Simulation summary

crystalline Pd on a-Al$_2$O$_3$, interfacial oxygen 2 nm⁻² was studied in r²SCAN (remark: a learned potential made the glass; this method failed its lab check), where its effective gate work function φ$_m$,eff equals 6.096 eV.
Al0.1875Ga0.8125As/Al0.875Ga0.125As0.8125Sb0.1875 on GaAs(001) was studied in HSE06+SOC, where its CBO (Al$_{0.875}$Ga$_{0.125}$As$_{0.8125}$Sb$_{0.1875}$ − Al$_{0.1875}$Ga$_{0.8125}$As) equals -0.069 eV, its VBO (Al$_{0.1875}$Ga$_{0.8125}$As − Al$_{0.875}$Ga$_{0.125}$As$_{0.8125}$Sb$_{0.1875}$) equals 0.046 eV, its computed band gap E$_g$ of Al$_{0.1875}$Ga$_{0.8125}$As equals 1.534 eV and its computed band gap E$_g$ of Al$_{0.875}$Ga$_{0.125}$As$_{0.8125}$Sb$_{0.1875}$ equals 1.511 eV.
Within r2SCAN+rVV10, β-Zr$_2$N$_2$S(0001)/orthorhombic V$_2$MoO$_8$(010) is found to have a shortest film–substrate distance of 1.96 Å and a dipole potential step across the interface of -1.13 eV.
Within r²SCAN, an a-Ti$_{0.6}$Y$_{0.4}$O$_{1.8}$ gate dielectric on GaN (remark: a learned potential made the glass) is found to have an insulator density of 4.267 g/cc and a gate dielectric optical permittivity ε$_{opt}$ of 4.415.
orthorhombic Sn$_2$S$_3$(001)/cubic MgS(100) was studied in r2SCAN+rVV10, where its interfacial work of separation equals 0.36 J m⁻², its shortest film–substrate distance equals 2.66 Å and its dipole potential step across the interface equals 0.25 eV.
Within r2SCAN+rVV10 with HSE06 band edges, SnSe(100) [Pnma]/trigonal Pr$_2$O$_2$S(0001) (remark: 4f levels left out) is found to have a VBO (SnSe − Pr$_2$O$_2$S) of 1.52 eV and a CBO (SnSe − Pr$_2$O$_2$S) of -1.37 eV.
monoclinic Al$_2$O$_3$(100)/rocksaline MgMoN$_2$(10$\bar{1}$2) was studied in r2SCAN+rVV10, where its interfacial work of separation equals 1.38 J m⁻², its shortest film–substrate distance equals 1.89 Å and its dipole potential step across the interface equals -0.02 eV.
CoSi$_2$(001)/Si(001) interface, sevenfold-coordinated structure, with Ni substituted for Co (1.69×10¹⁴ per cm²) was studied in HSE (remark: the contact is strongly strained; an idealized interface; the same calculation in r2SCAN failed its lab check), where its interface segregation energy with respect to a bulk-like site in CoSi$_2$ equals -0.26 eV.